Nb3V4Sn2 (11-20) (P-3m1) (4.5 Å thick film) was studied in HSE06, where its theoretical band gap equals 0.00 eV.